Relaxed structures from a DFT study of the etch step (*O)2SiF2 + F(g) → (*O)SiF3 + *O• (F• breaking the Si-O back bond, from the Si side) on α-quartz SiO2(0001) with 9.7 F per nm²

They can include metastable forms and reference structures, such as a clean host or a free molecule. Learned potentials proposed many of the starting structures, and made any amorphous part.

A slab (F15H14O70Si35, net moment 1 μB), relaxed in r2SCAN+rVV10 with the first 56 atoms held:
134
Lattice="12.8783 0 0 -6.4392 11.153 0 0 0 25" pbc="T T F"
O 4.898 0.035 6
H 0.004 0.703 6.009
O 0.299 1.628 6
H 8.283 2.296 6.009
O 8.578 3.221 6
H 3.683 3.89 6.009
O 3.978 4.815 6
H -0.916 5.483 6.009
O -0.621 6.408 6
H 7.363 7.076 6.009
O 7.658 8.001 6
H 2.764 8.669 6.009
O 3.058 9.595 6
H -1.836 10.263 6.009
H 6.634 0.006 6.192
H 2.035 1.599 6.192
H 10.314 3.192 6.192
H 5.714 4.786 6.192
H 1.115 6.379 6.192
H -3.484 7.972 6.192
H 4.794 9.565 6.192
O 7.541 0.274 6.441
O 2.942 1.867 6.441
O -1.658 3.46 6.441
O 6.621 5.053 6.441
O 2.022 6.647 6.441
O -2.578 8.24 6.441
O 5.701 9.833 6.441
Si 4.106 0.968 7.098
Si -0.493 2.562 7.098
Si 7.786 4.155 7.098
Si 3.187 5.748 7.098
Si -1.413 7.341 7.098
Si 6.866 8.935 7.098
Si 2.267 10.528 7.098
O 9.677 0.513 7.697
O 5.077 2.107 7.697
O 0.478 3.7 7.697
O 8.757 5.293 7.697
O 4.157 6.887 7.697
O -0.442 8.48 7.697
O -5.042 10.073 7.697
O -0.869 1.538 8.291
O 7.41 3.131 8.291
O 2.81 4.724 8.291
O -1.789 6.317 8.291
O 6.49 7.911 8.291
O 1.891 9.504 8.291
O -2.709 11.097 8.291
Si 10.744 0.739 8.89
Si 6.144 2.333 8.89
Si 1.545 3.926 8.89
Si -3.054 5.519 8.89
Si 5.225 7.113 8.89
Si 0.625 8.706 8.89
Si -3.974 10.299 8.89
O 6.648 0.922 9.485
O 2.039 2.513 9.488
O 10.318 4.108 9.491
O 5.72 5.701 9.491
O 1.121 7.294 9.491
O -3.479 8.888 9.49
O 4.8 10.481 9.492
O 10.045 1.576 10.085
O 5.446 3.168 10.086
O 0.846 4.762 10.085
O 9.125 6.356 10.085
O 4.526 7.949 10.085
O -0.073 9.543 10.084
O -4.674 11.134 10.085
Si 1.711 1.477 10.685
Si 9.991 3.07 10.687
Si 5.393 4.663 10.687
Si 0.794 6.257 10.687
Si -3.805 7.851 10.688
Si 4.473 9.444 10.688
Si -0.122 11.04 10.682
O 4.849 0.161 11.285
O 0.246 1.742 11.301
O 8.525 3.334 11.303
O 3.927 4.928 11.3
O -0.672 6.521 11.302
O 7.61 8.12 11.307
O 3.007 9.707 11.303
O 7.401 0.076 11.866
O 2.801 1.673 11.863
O -1.798 3.263 11.866
O 6.481 4.854 11.867
O 1.882 6.447 11.867
O -2.715 8.043 11.866
O 5.562 9.635 11.868
Si 4.111 0.966 12.477
Si -0.49 2.558 12.488
Si 7.787 4.146 12.492
Si 3.19 5.741 12.489
Si -1.409 7.336 12.49
Si 6.868 8.93 12.494
Si 2.269 10.523 12.49
O 9.685 0.502 13.096
O 5.079 2.096 13.1
O 0.486 3.69 13.096
O 8.762 5.278 13.102
O 4.164 6.874 13.098
O -0.435 8.468 13.1
O -5.042 10.064 13.113
O -0.871 1.547 13.686
O 7.404 3.133 13.686
O 2.81 4.729 13.685
O -1.791 6.323 13.684
O 6.486 7.916 13.687
O 1.887 9.514 13.688
O -2.704 11.087 13.656
Si 10.806 0.65 14.244
Si 6.199 2.242 14.249
Si 1.609 3.83 14.242
Si -2.991 5.425 14.245
Si 5.285 7.019 14.246
Si 0.685 8.617 14.248
Si -3.893 10.196 14.235
F 6.764 0.829 14.649
F 2.175 2.414 14.632
F 10.457 4.012 14.638
F 5.853 5.606 14.641
F 1.255 7.206 14.645
F -3.353 8.775 14.629
F 4.936 10.39 14.64
F 10.179 1.276 15.53
F 5.575 2.879 15.53
F 0.986 4.454 15.531
F 9.265 6.051 15.533
F 4.659 7.647 15.531
F 0.058 9.246 15.533
F -4.525 10.838 15.527
F -2.518 10.84 16.562

A slab (F15H14O70Si35, net moment 1 μB), relaxed in r2SCAN+rVV10 with the first 56 atoms held:
134
Lattice="12.8783 0 0 -6.4392 11.153 0 0 0 25" pbc="T T F"
O 4.898 0.035 6
H 0.004 0.703 6.009
O 0.299 1.628 6
H 8.283 2.296 6.009
O 8.578 3.221 6
H 3.683 3.89 6.009
O 3.978 4.815 6
H -0.916 5.483 6.009
O -0.621 6.408 6
H 7.363 7.076 6.009
O 7.658 8.001 6
H 2.764 8.669 6.009
O 3.058 9.595 6
H -1.836 10.263 6.009
H 6.634 0.006 6.192
H 2.035 1.599 6.192
H 10.314 3.192 6.192
H 5.714 4.786 6.192
H 1.115 6.379 6.192
H -3.484 7.972 6.192
H 4.794 9.565 6.192
O 7.541 0.274 6.441
O 2.942 1.867 6.441
O -1.658 3.46 6.441
O 6.621 5.053 6.441
O 2.022 6.647 6.441
O -2.578 8.24 6.441
O 5.701 9.833 6.441
Si 4.106 0.968 7.098
Si -0.493 2.562 7.098
Si 7.786 4.155 7.098
Si 3.187 5.748 7.098
Si -1.413 7.341 7.098
Si 6.866 8.935 7.098
Si 2.267 10.528 7.098
O 9.677 0.513 7.697
O 5.077 2.107 7.697
O 0.478 3.7 7.697
O 8.757 5.293 7.697
O 4.157 6.887 7.697
O -0.442 8.48 7.697
O -5.042 10.073 7.697
O -0.869 1.538 8.291
O 7.41 3.131 8.291
O 2.81 4.724 8.291
O -1.789 6.317 8.291
O 6.49 7.911 8.291
O 1.891 9.504 8.291
O -2.709 11.097 8.291
Si 10.744 0.739 8.89
Si 6.144 2.333 8.89
Si 1.545 3.926 8.89
Si -3.054 5.519 8.89
Si 5.225 7.113 8.89
Si 0.625 8.706 8.89
Si -3.974 10.299 8.89
O 6.695 0.924 9.451
O 2.043 2.522 9.518
O 10.311 4.109 9.498
O 5.706 5.696 9.493
O 1.108 7.295 9.496
O -3.455 8.895 9.486
O 4.806 10.488 9.507
O 10.029 1.574 10.075
O 5.446 3.158 10.094
O 0.829 4.76 10.073
O 9.119 6.369 10.078
O 4.528 7.953 10.085
O -0.078 9.548 10.078
O -4.678 11.135 10.084
Si -0.102 11.053 10.644
Si 1.695 1.471 10.7
Si 9.97 3.065 10.684
Si 5.378 4.659 10.689
Si 0.768 6.249 10.682
Si -3.79 7.865 10.687
Si 4.472 9.445 10.698
O 4.851 0.257 11.166
O 0.222 1.734 11.297
O 8.499 3.327 11.29
O 3.909 4.913 11.302
O -0.699 6.498 11.297
O 7.632 8.19 11.295
O 3 9.717 11.3
O 7.379 0.076 11.862
O 2.758 1.627 11.915
O -1.829 3.243 11.871
O 6.464 4.854 11.87
O 1.853 6.432 11.863
O -2.711 8.034 11.874
O 5.549 9.619 11.893
Si 4.12 0.944 12.434
Si -0.518 2.543 12.489
Si 7.762 4.127 12.489
Si 3.153 5.72 12.487
Si -1.417 7.314 12.498
Si 6.847 8.893 12.519
Si 2.253 10.529 12.485
O 9.654 0.524 13.086
O 0.444 3.688 13.09
O 8.745 5.238 13.12
O 4.105 6.858 13.112
O -0.414 8.422 13.099
O 4.987 2.077 13.183
O -5.132 9.967 13.332
O -2.447 10.769 13.393
O 6.478 7.758 13.605
O 11.991 1.525 13.685
O 7.356 3.095 13.658
O 2.77 4.706 13.679
O -1.81 6.3 13.689
O 1.877 9.525 13.686
Si 10.77 0.65 14.24
Si -2.992 5.378 14.249
Si 5.251 6.954 14.237
Si 0.695 8.604 14.25
Si 6.173 2.209 14.271
Si 1.54 3.864 14.257
F 6.754 0.796 14.636
F 10.476 3.965 14.61
F 5.754 5.521 14.645
F 1.3 7.209 14.65
F 4.867 10.378 14.636
F 2.073 2.467 14.73
F -3.4 8.634 14.8
Si -4.453 9.797 14.79
F -3.829 11.136 15.31
F 10.149 1.286 15.524
F 0.888 4.561 15.494
F 4.689 7.638 15.522
F 0.061 9.219 15.536
F 5.608 2.838 15.582
F 9.269 5.96 15.56
F 7.331 9.414 15.845

A slab (F15H14O70Si35, net moment 1 μB), relaxed in r2SCAN+rVV10 with the first 56 atoms held:
134
Lattice="12.8783 0 0 -6.4392 11.153 0 0 0 25" pbc="T T F"
O 4.898 0.035 6
H 0.004 0.703 6.009
O 0.299 1.628 6
H 8.283 2.296 6.009
O 8.578 3.221 6
H 3.683 3.89 6.009
O 3.978 4.815 6
H -0.916 5.483 6.009
O -0.621 6.408 6
H 7.363 7.076 6.009
O 7.658 8.001 6
H 2.764 8.669 6.009
O 3.058 9.595 6
H -1.836 10.263 6.009
H 6.634 0.006 6.192
H 2.035 1.599 6.192
H 10.314 3.192 6.192
H 5.714 4.786 6.192
H 1.115 6.379 6.192
H -3.484 7.972 6.192
H 4.794 9.565 6.192
O 7.541 0.274 6.441
O 2.942 1.867 6.441
O -1.658 3.46 6.441
O 6.621 5.053 6.441
O 2.022 6.647 6.441
O -2.578 8.24 6.441
O 5.701 9.833 6.441
Si 4.106 0.968 7.098
Si -0.493 2.562 7.098
Si 7.786 4.155 7.098
Si 3.187 5.748 7.098
Si -1.413 7.341 7.098
Si 6.866 8.935 7.098
Si 2.267 10.528 7.098
O 9.677 0.513 7.697
O 5.077 2.107 7.697
O 0.478 3.7 7.697
O 8.757 5.293 7.697
O 4.157 6.887 7.697
O -0.442 8.48 7.697
O -5.042 10.073 7.697
O -0.869 1.538 8.291
O 7.41 3.131 8.291
O 2.81 4.724 8.291
O -1.789 6.317 8.291
O 6.49 7.911 8.291
O 1.891 9.504 8.291
O -2.709 11.097 8.291
Si 10.744 0.739 8.89
Si 6.144 2.333 8.89
Si 1.545 3.926 8.89
Si -3.054 5.519 8.89
Si 5.225 7.113 8.89
Si 0.625 8.706 8.89
Si -3.974 10.299 8.89
O 6.628 0.919 9.493
O 2.039 2.517 9.503
O 10.324 4.111 9.492
O 5.728 5.707 9.493
O 1.127 7.298 9.491
O -3.469 8.889 9.486
O 4.788 10.474 9.483
O 10.057 1.579 10.089
O 5.451 3.176 10.082
O 0.857 4.769 10.088
O 9.118 6.357 10.081
O 4.497 7.94 10.072
O -0.078 9.542 10.084
O -4.669 11.136 10.086
Si 1.722 1.474 10.702
Si 10.011 3.074 10.693
Si 5.409 4.668 10.691
Si 0.813 6.263 10.693
Si -3.794 7.852 10.681
Si 4.426 9.435 10.667
Si -0.144 11.035 10.689
O 4.829 0.137 11.308
O 0.253 1.737 11.31
O 8.548 3.336 11.316
O 3.95 4.937 11.319
O -0.651 6.524 11.314
O 7.602 8.135 11.271
O 2.958 9.712 11.268
O 7.379 0.087 11.872
O 2.806 1.665 11.886
O -1.772 3.277 11.865
O 6.509 4.872 11.857
O 1.912 6.466 11.864
O -2.714 8.029 11.863
O 5.493 9.602 11.865
Si 6.845 8.953 12.444
Si 4.134 0.991 12.497
Si -0.472 2.562 12.496
Si 7.815 4.173 12.49
Si 3.219 5.768 12.498
Si -1.397 7.348 12.49
Si 2.258 10.538 12.472
O -4.949 10.127 12.838
O 5.13 2.162 13.011
O 9.692 0.512 13.058
O 0.521 3.68 13.105
O 8.794 5.311 13.081
O 4.21 6.899 13.096
O -0.423 8.492 13.081
O -0.878 1.563 13.695
O 7.429 3.186 13.706
O 2.826 4.772 13.703
O -1.767 6.349 13.7
O 6.512 8.02 13.71
O 1.897 9.535 13.685
O 3.86 0.042 13.76
Si 10.79 0.663 14.228
Si 6.2 2.293 14.211
Si -2.98 5.459 14.246
Si 0.689 8.642 14.236
Si 1.634 3.856 14.255
Si 5.321 7.085 14.25
F 6.746 0.879 14.63
F 5.931 5.69 14.643
F 1.253 7.233 14.649
F 4.915 10.405 14.632
F 2.231 2.461 14.673
F 10.455 4.046 14.655
F -3.085 8.883 14.803
Si -3.23 10.435 14.996
F -4.745 10.774 15.235
F 10.135 1.288 15.5
F 5.519 2.922 15.469
F 0.987 4.483 15.531
F 9.254 6.098 15.517
F 4.67 7.693 15.531
F 0.043 9.283 15.507
F -2.465 10.837 16.297
